Q: What does DFT (PBEsol) give for Pt₃LaSb [I4mm]?
A: The E_f is -0.78 eV/atom.

Task: estimate the HSE06 hybrid DFT result for CuSrSb [P6₃/mmc] (remark: doubtful: it includes the strain energy of another functional's geometry).
Answer: E_f -0.86 eV/atom

Task: estimate the HSE06 hybrid DFT result for Al₄GaCo₅ [P4/mmm] (remark: doubtful: it includes the strain energy of another functional's geometry).
Answer: E_f -0.38 eV/atom

Q: What does DFT-LDA give for Al₃Cu₇Ru₂ [P3m1] (remark: doubtful: it includes the strain energy of another functional's geometry)?
A: The E_f is -0.13 eV/atom.